Simulation summary

At the level of a mean-field microkinetic model on rev-vdW-DF2 (worse than guessing on published processes), thermal ALD of MoSi2 on Si-terminated hexagonal MoSi2(10-11) from Mo(N(CH3)2)4, then SiH4 (doses: 10 Pa for 2 s then 100 Pa for 10 s, with 5 s purges) (remark: this model missed its lab check; growth from the precursor alone may be false; the model has no sink for the precursor's carbon, so any that stays limits growth; saturation is unsure, as dense layers rebuild the surface; unlimited, CVD-like growth from an endless supply of gas, off the film's composition, with solid Mo2C favoured) shows a net Mo atom uptake per ALD cycle at 200 °C of 3000 atoms/nm², a net Si atom uptake per ALD cycle at 200 °C of 890 atoms/nm², a net Mo atom uptake per ALD cycle at 300 °C of 110000 atoms/nm² and a net Si atom uptake per ALD cycle at 300 °C of 6900 atoms/nm². At the level of a mean-field microkinetic model on r²SCAN+rVV10//rev-vdW-DF2 (worse than guessing on published processes), thermal ALD of Mo on Mo(110) from MoCp2Cl2, then O3, then H2 (doses: 10 Pa for 2 s then 100 Pa for 10 s then 100 Pa for 10 s, with 5 s purges) (remark: this model missed its lab check; the precursor already loosens a ligand as it lands; the model has no sink for the precursor's carbon, so any that stays limits growth; saturation is unsure, as dense layers rebuild the surface; no growth of Mo, with solid MoO2 favoured; that may be false, as this functional puts deposition too far uphill) shows a net Mo atom uptake per ALD cycle at 300 °C of 0.00 atoms/nm² and a net Mo atom uptake per ALD cycle at 400 °C of 0.00 atoms/nm².